First-principles data

Ti2Pd2AlSb (space group I-42d, #122), C_Sb center by DD-RSH-CAM -> donor level (+/0) above E_v 0.08 eV
3R delafossite YCuO2, Mg_Cu center by r2SCAN with HSE06 band edges (remark: further charges may be stable) -> transition level (−/3−) above E_v 3.59 eV, transition level (−/3−) below E_c 0.33 eV
zinc metaphosphate (ZnP2O6) (space group Cc, #9) by r²SCAN -> root-mean-square displacement of oxygen atoms along a at 298 K 0.143 Å, r.m.s. amplitude of vibration of oxygen parallel to the b axis at 298 K 0.144 Å, root-mean-square displacement of oxygen along the c axis at 298 K 0.137 Å
Tl6MoBr12 (space group P-1, #2) by r2SCAN+rVV10 -> Tl 6s partial density of states at the Fermi level per eV per Tl atom 0.12, Tl 6p partial density of states at the Fermi level per eV per Tl atom 0.019, Mo 4d partial density of states at the Fermi level per eV per Mo atom 1.10, Br 4p partial density of states at the Fermi level per eV per Br atom 0.16
K2LiAlH6 (space group R-3m), interstitial Al by r2SCAN with HSE06 band edges -> ZPL for capture of a valence-band hole (initial charge state +1) 2.18 eV, relaxation energy for hole capture in charge state +1 1.10 eV, average phonon energy for hole capture in charge state +1 117 meV, classical barrier for nonradiative hole capture in charge state +1 0.26 eV, vertical emission energy for radiative hole capture by the +1 state 1.08 eV, spectral width of the emission at room temperature (h⁺ capture, initial q = +1) 0.86 eV
VFeB (space group Cmcm, #63) by r2SCAN + SOC -> magnetocrystalline anisotropy energy per unit volume 0.35 MJ/m³, magnetic anisotropy ΔE 0.065 meV per magnetic atom, magnetocrystalline anisotropy field μ₀H_A 1.1 T, κ (magnetic hardness) 0.84
cubic Laves phase MgCu2 by PBE+D3 -> shear modulus (isotropic average) 45.5 GPa, E_iso 120 GPa, ν (polycrystalline) 0.315, second-order elastic constant C11 154 GPa, second-order elastic constant C12 84.4 GPa, second-order elastic constant C13 84.4 GPa [measured: shear modulus 36 GPa (Voigt average from measured stiffnesses), C11 125 GPa, C12 71.7 GPa]
SrCaGe (space group Pnma, #62) by r²SCAN -> polaron effective mass m_p* (holes) 0.67 m_e
Pd(SO4)2 (space group C2/m, #12) by r2SCAN+rVV10 and r2SCAN -> polaronic electron mass 6.5 m_e
LaGdO2I2 (space group P4mm, #99) by r2SCAN + SOC -> magnetocrystalline anisotropy energy per unit volume 0.19 MJ/m³, magnetic anisotropy ΔE 0.18 meV per magnetic atom
antimonene on BiOBr by HSE06 with a spin-orbit shift (remark: unreliable, as it has next to no gap) -> calculated E_g(bottom layer) 3.008 eV, calculated E_g(top layer) 1.466 eV
hafnium(IV) telluride (HfTe2) (space group P63mc, #186) by r2SCAN+rVV10 -> T_vis of a 10 nm film 45 %
ScNiSi3 (space group Cmmm, #65), free carriers (electrons) by r2SCAN + SOC (remark: The undoped crystal's own electrons and holes change the coefficient by 10 μV/K or more up to 10²¹ per cm³ at 300 K, up to 10²¹ at 600 K and up to 10²¹ at 900 K, and the second set's often at heavier doping and lower temperature too. Those values, of which some even have their sign reversed, hang on the overlap, and on giving electrons and holes the same relaxation time) -> thermopower S with 1e+18 carriers/cm³ at 600 K 5 uV/K, thermopower S with 1e+19 carriers/cm³ at 600 K 5 uV/K, thermopower S with 1e+20 carriers/cm³ at 600 K 5 uV/K, thermopower S with 1e+21 carriers/cm³ at 600 K 7 uV/K
Li2HgO2 (space group I4/mmm, #139) by r²SCAN -> modulus of the mercury nuclear quadrupole coupling e²Qq/h 705 MHz, highest Hg NQR frequency 353 MHz
alpha-copper indium selenide, Cu_In center by HSE06 -> double acceptor level (−/2−) above E_v 0.67 eV, double acceptor level (−/2−) below E_c 0.18 eV
Na3MnCr3Se8 (space group R-3m, #166) by r2SCAN + SOC -> magnetocrystalline anisotropy energy per unit volume 0.15 MJ/m³, magnetic anisotropy ΔE 0.074 meV per magnetic atom, magnetocrystalline anisotropy field μ₀H_A 0.86 T
SrBiS2F (space group P4/nmm, #129) by HSE06 + SOC -> intrinsic conductivity per unit relaxation time (σ/τ) at room temperature 1.4e-05 ×10¹⁸ per Ω m s
MgMnSn4 (space group I4/mcm, #140) by r2SCAN + SOC -> magnetocrystalline anisotropy energy per unit volume 1.12 MJ/m³, magnetic anisotropy ΔE 0.97 meV per magnetic atom
Zn3WN4 (space group Pmn21), W on Zn's site, site 4b at 0.25 0.33 0.5 by r2SCAN with HSE06 band edges -> 0–0 transition energy for electron capture starting from charge state +3 2.17 eV, relaxation energy for electron capture in charge state +3 0.37 eV, mean phonon energy of the q → q − 1 electron-capture transition with q = +3 81 meV, emission maximum assuming radiative electron capture by a center of charge +3 1.80 eV, 300 K emission peak width (FWHM) for capture of a CBM electron by the +3 charge state 0.42 eV
NbVSb4 (space group Cm) by r²SCAN (remark: The state that began with all its spins parallel has lost its moments, and lies 1.0 meV per spin above this order in r2SCAN, which is far less than parallel spins do in the model. So its spins don't follow the model, and none of these values can be relied on) -> mean spins by Hirshfeld partitioning (V) 0.66 μB
Na5Co2O5 (space group C2/c, #15) by r²SCAN -> energy span of the magnon dispersion 62 meV, smallest spin wave velocity 2.1 km s⁻¹
KMnVBr6 (space group C2/c, #15) by r2SCAN + SOC -> magnetocrystalline anisotropy energy per unit volume 0.0048 MJ/m³, magnetic anisotropy ΔE 0.0042 meV per magnetic atom
orthorhombic bismuth oxysulfide (110) covered by trigonal platinum diselenide (0001) by r2SCAN+rVV10 with HSE06 band edges (remark: this method failed a lab check: a barrier's change between two metals on one substrate) -> electron Schottky barrier 0.72 eV
BaBiF6 (space group P42/mcm) by r2SCAN shifted to the HSE06 gap -> calculated blueshift of the absorption onset from the bandgap 0.00 eV, photon energy at which the direct absorption coefficient reaches 10 μm⁻¹ 1.56 eV, α at 589 nm (direct transitions only) 0.00 per μm, ideal PCE at 0.5 μm absorber thickness (direct transitions only) 7.9 %